Formula  Case  Functional  Remark  Result
hydroxylated monoclinic ZrO2(-111), with 4.5 bridging OH per nm²  reaction O-H* + RuCp2 → O-Ru(C5H5)* + CpH (RuCp2 = bis(cyclopentadienyl)ruthenium), 1.33 nm² cell, gas at 10 Pa  transition-state theory on HSE06-D3(BJ)//r2SCAN+rVV10  r2SCAN+rVV10 missed its lab check on sticking probabilities; an upper limit  lg(r_net / s⁻¹) per site, competing pathways excluded, T = 150 °C -15.0; lg(r_net / s⁻¹) per site, competing pathways excluded, T = 250 °C -12.2; lg(r_net / s⁻¹) per site, competing pathways excluded, T = 350 °C -10.3; lg(r_net / s⁻¹) per site, competing pathways excluded, T = 450 °C -8.9
a-InGaZnO (In:Ga:Zn = 1:1:2)  O atom (bonded to 2 In and 1 Ga; 3.56 Å from the defect) at an O vacancy (charge +2; the missing O was bonded to 2 In and 2 Zn; nearest metals Zn at 2.0 Å, In at 2.4 Å, In at 2.4 Å, Zn at 3.0 Å and Ga at 3.4 Å)  r2SCAN  not checked against measurements; a learned potential made the glass; includes a lasting rearrangement of the glass; without the cell's charged background, about 0.2 eV higher per unit of positive charge; with the core hole its sign may differ  initial-state chemical shift of the O 1s binding energy from its mean in the defect-free film 0.29 eV; O 1s binding energy shift without final-state effects, relative to the same atom in the absence of the defect 0.11 eV
hydroxylated monoclinic HfO2(-111), with 2.3 terminal OH and 2.3 bridging OH per nm²  band of the bend of OH bonded to two Hf (mixed with the Hf-O stretch of OH bonded to two Hf; the 5th highest in wavenumber of 5 such; one mode per cell) at the reacting site after the step O-HfCl3* + H2O → O-HfCl2(OH)* + HCl (earlier: HfCl4 binds at O-H and loses Cl as HCl), 1.3 nm² cell  r2SCAN+rVV10  not checked against measurements; the product may have lower forms  absolute IR intensity A per cell (E-field perpendicular to the surface) 13 km/mol
a Wulff-shaped particle of brookite (Pbca) TiO2  with water at a chemical potential of -1.0 eV from a free molecule's energy at 0 K, from bulk and surface energies alone  PBEsol on r2SCAN+rVV10 geometries  the same calculation in r2SCAN+rVV10 missed its lab check; probably wrong, as the bulk phases come out in the wrong order  equivalent sphere diameter above which it is more stable than the rutile (P42/mnm) phase (at that phase's density) 5.7 nm
the gas-phase reaction GaH2(SMe) → GaH2 + SMe  -  PBE0-D3(BJ)  -  r(Ga-S), leaving ligand, reactant geometry 2.175 angstrom; total Wiberg-Mayer bond index to the leaving ligand 1.21; k_rel (relaxed force constant) of the bond undergoing dissociation 225 N/m; net Bader charge on the leaving group in the reactant -0.44 e; D_e (frozen fragment geometries) 359 kJ mol⁻¹
reaction BH3* + Cl* → BH2* + HCl* on the Co(0001) surface  -  RPBE//rev-vdW-DF2  not checked against measurements  energy of reaction with all species adsorbed separately 1.59 eV
reaction Rh(EtCp)* → Rh(cyclo[C(CHCH3)CHCHCHCH])* + H* on Rh(111) precovered with 4.0 N per nm²  simulation cell of 1.01 nm² in the surface plane  r2SCAN+rVV10//rev-vdW-DF2  this method puts whole depositions too far uphill; the slab's lower magnetic state isn't used  energy of reaction with all species adsorbed separately 0.29 eV
amorphous InGaZnO4 (cooled at 270 K/ps)  In atom (bonded to 5 O at 2.12 to 2.17 Å), defect-free, quenched sample 2  r2SCAN with semicore states  such values missed their lab check, which had only other elements; a learned potential made the glass  ¹¹⁵In nuclear quadrupole coupling constant (C_Q) 252 MHz